According to DFT (PBEsol), the (100) surface of PbTe2 in No. 140 (13.8 Å thick layer) has a surface energy of 0.32 J/m2.
According to r2SCAN meta-GGA, BaLaTe2 in R-3m has a density of states within about 0.2 eV of the Fermi level of 0.517 states/eV per atom and a mean Fermi velocity of 4.939 10⁵ m/s.